{"formula": "ZrNbGa (100)", "sg": "I4/mmm", "case": "7.6-Å-thick slab", "xc": "hybrid DFT (HSE06)", "work function [eV]": 3.59}
{"formula": "Ba2EuTaO6", "sg": "I4/m", "case": "S replacing O (6-fold site), sublattice concentration 1/18", "xc": "DFT (r2SCAN)", "remark": "doubtful: the run may have ended in a false, metastable or unconverged electronic or spin state", "density of states within about 0.4 eV of the Fermi level [states/eV per atom]": 0.300, "largest spin moment on one atom [μB]": 6.099}
{"formula": "BeZn3SeTe3", "sg": "Cm", "case": "(010) surface, 4.1 Å film", "xc": "hybrid DFT (HSE06)", "electron affinity [eV]": 2.52}
{"formula": "RbKNaCuF6", "sg": "F-43m", "xc": "SevenNet-l3i5 (machine-learned potential)", "shear modulus (Hill average) [GPa]": 22.70, "Young's modulus (Hill average) [GPa]": 58.12, "highest zone-centre vibration of the computed cell [cm⁻¹]": 501.7, "energy of mixing from K2NaCuF6 and Rb2NaCuF6 in the Fm-3m structure [meV/atom]": 0.995, "Poisson's ratio (Hill average)": 0.280, "longitudinal speed of sound in a polycrystal [km/s]": 4.549}
{"formula": "In3Al2N3As2", "sg": "Cm", "case": "neutral Li at an interstitial site, 30-site supercell", "xc": "GAM", "density of states within about 0.4 eV of the Fermi level [states/eV per atom]": 0.113}
{"formula": "PbCd2STe2", "sg": "P3m1", "case": "Hg substituting for Cd (next to 4 Te), 1 in 8", "xc": "hybrid DFT (HSE06)", "theoretical widest gap near the Fermi level [eV]": 1.435, "theoretical gap between filled and empty levels [eV]": 1.435}
{"formula": "AuCu3", "sg": "Pmmm", "xc": "DFT-PBEsol", "lowest optical phonon at the zone centre (negative if imaginary) [cm⁻¹]": 98.76}
{"formula": "In5NP4", "sg": "R3m", "xc": "vdW-DF3-opt2", "remark": "doubtful: it includes the strain energy of another functional's geometry", "energy of formation [eV/atom]": -0.06}
{"formula": "ZnSnSbBi", "sg": "R3m", "xc": "DFT-PBEsol", "elastic Debye temperature [K]": 161.1}
{"formula": "TiCo6Si6 (10-11)", "sg": "P6/mmm", "case": "3.6-Å-thick slab", "xc": "DFT (r2SCAN)", "work function [eV]": 4.71}
{"formula": "LaPtAs", "sg": "P-6m2", "case": "Ba replacing La, sublattice concentration 1/12", "xc": "DFT (r2SCAN)", "lattice constant a [Å]": 4.368, "lattice constant c [Å]": 4.139, "mean distance from the doped site to its 12 nearest neighbours [Å]": 3.328, "change in volume per atom [%]": 1.075}
{"formula": "ordered AlP0.25As0.75", "sg": "I-42m", "case": "neutral Al on the As site (site 2 of 2), 64-atom supercell, referenced to the pure elements", "xc": "SCAN+rVV10", "remark": "doubtful: it includes the strain energy of another functional's geometry", "defect formation energy [eV]": 4.10}